We ran DFT-PBE on Nb₅O₁₅Ta [P1, No. 1] and found that its hole effective mass mh* harmonically averaged over directions is 1.982 m_0.
We ran DFT-PBEsol on Cl₃HK₂Na₂ [I4/mmm, No. 139] (remark: doubtful) and found that its hole effective mass mh* harmonically averaged over directions is 3.506 m_0.
When AlGa₄S₁₂Sc₃ [R3, No. 146] is calculated with DFT-PBE, the hole effective mass mh* harmonically averaged over directions is 0.618 m_0 and the mixing energy relative to ScGaS₃ and AlGaS₃ in the R3c structure is 5.544 meV atom⁻¹.
When AgBiK₂ [Cmcm, No. 63] is calculated with DFT (LDA), the hole effective mass mh* harmonically averaged over directions is 1.395 m_0.